formula  theory  remark  trans-sheet penetration energy barrier measured from the as-landed position [eV]
single Cd atom on unsupported monolayer hexagonal BN with a six-atom ring hole passivated by 6 H, one per rim atom  rev-vdW-DF2 on r2SCAN+rVV10 geometries  not checked against measurements  1.89
single In atom on suspended 1H-MoS2 monolayer with a 21.8° 5-7 tilt grain boundary having Mo-Mo bonds  RPBE on r2SCAN+rVV10 geometries  not checked against measurements  3.60
Au adatom on freestanding pristine 1H-MoS2 monolayer, biaxially stretched by 2%  rev-vdW-DF2 on r2SCAN+rVV10 geometries  not checked against measurements  4.63
one Pd atom on free-standing graphene with a divacancy whose 4 rim atoms are alternately substituted by N and O  RPBE on r2SCAN+rVV10 geometries  not checked against measurements; may not be converged; a trap on the path costs more to leave; leaving the opening costs more  0.37